RuNi3GeSi3 [R3] / MACE-MPA-0 (machine-learned potential) / heat of formation: -0.4 eV per atom